Calculated properties

| compound | symmetry | method | remark | result |
|---|---|---|---|---|
| MnPd2Zn(112) surface | I4/mmm | DFT (r2SCAN) | on (112), next to Mn and Pd | r²SCAN co-adsorption energy of adjacent H2S fragments -1.57 eV |
| YHfN2(10-14) surface | R-3m | DFT (r2SCAN) | on (10−14), N next to Y, H to N and Y | r2SCAN activation energy for dissociation of adsorbed NH3 0.59 eV; DFT-r2SCAN transition-state energy for bond cleavage in NH3 -0.19 eV |
| Zr2SiPSe2 | P-4m2 | DFT (r2SCAN) | - | E_f -1.3 eV per atom |
| Ti2GeN4(311) surface | Fd-3m | DFT (r2SCAN) | - | surface energy γ 1.7 J m-2 |
| NaCaGeTeSe2 | C2/m | hybrid DFT (HSE06) | - | calculated direct gap Eg^dir 2.81 eV; calculated electronic band gap Eg with SOC included 2.64 eV |
| NaBiSe2 | Fd-3m | r²SCAN+rVV10 | - | G-modulus 26 GPa; Young's modulus of elasticity 65 GPa |
| As4SeS2 | Pnma | r²SCAN+rVV10 | - | E_f -0.1 eV per atom |
| GaAl3N4 | Cm | r²SCAN+rVV10 | - | CB to CB+1 separation ΔE at the CBM k-point 1.49 eV; smallest energy separation to the next band among states near the valence band maximum 0.00 eV; hole effective mass in the lightest direction 0.59 m_e; mh* along the heaviest direction 3.14 m_e; splitting between the spin-up and spin-down valence band maxima 0.00 eV; separation ΔE between the top valence band and the next lower band at the hole band edge 0.07 eV |